Simulation summary

monoclinic RbCrUO6 in P2_1/c, gap: HSE06, wavelength: 228, period: 92, width: 28, height: 138 by r2SCAN+U with the gap of HSE06, with independent particles → real part of the film's complex refractive index at 228 nm 2.08, film extinction coefficient at 228 nm 0.71